Calculated properties

monoclinic CoSb2 (P21/c), (001) surface, 8.8 Å film by DFT (PBE) => surface energy 0.79 J/m^2
Ag<sub>2</sub>Cu<sub>2</sub>Al (I4mm), (110) surface, thickness t = 4.2 Å by DFT (r2SCAN) (remark: doubtful: it includes the strain energy of another functional's geometry) => surface energy 1.19 J/m^2
Al<sub>2</sub>Ge<sub>2</sub>O<sub>7</sub> (C2/c), (001) surface, thickness t = 13.7 Å by DFT (PBEsol) => surface energy 1.23 J/m^2
Mo<sub>2</sub>CoNi (Pmmm), (110) surface, thickness t = 6.5 Å by DFT (LDA) => surface energy 3.07 J/m^2